Calculated properties

Formula & Space group & Case & Theory & Remark & Result \\
\hline
layer of I adatoms on the (100) surface of CoSi with mixed Co-Si termination & - & A = 1.17 nm² & r2SCAN+rVV10//rev-vdW-DF2 & not checked against measurements; the slab's lower magnetic state isn't used & adlayer formation energy per adsorbate at 6.0/nm², with gas-phase I2 as the reference state -1.55 eV; adlayer formation energy per adsorbate at 6.8/nm², with gas-phase I2 as the reference state -1.40 eV; adlayer formation energy per adsorbate at 8.5/nm², with gas-phase I2 as the reference state -1.15 eV \\
SiBr2 surface species on a NbSi2(10-12) slab with silicon termination & - & - & optB88-vdW//rev-vdW-DF2 & the same calculation in rev-vdW-DF2 missed its lab check on binding energies & Gibbs adsorption energy within the harmonic approximation at 200 °C and 10 Pa -0.70 eV; Gibbs adsorption energy within the harmonic approximation at 300 °C and 10 Pa -0.44 eV; Gibbs adsorption energy within the harmonic approximation at 400 °C and 10 Pa -0.18 eV \\
intermetallic Re2Al & I4/mmm, No. 139 & Re on Al's site paired with one Al vacancy & r2SCAN meta-GGA & not checked against measurements; uses lower magnetic states in which it wasn't relaxed & binding energy of the complex (isolated defects minus complex) for Al vacancy and Re on Al's site 0.24 eV \\
bare Au(111) & - & etch step HBr(g) → Br (on 3 Au) + H (on 1 Au) (HBr breaking its H-Br bond), 1.16 nm² cell & r2SCAN+rVV10 & not checked against measurements & adsorption energy of the unreacted molecule (negative = exothermic) -0.33 eV; ΔE_rxn (separated reactants → product) -0.54 eV \\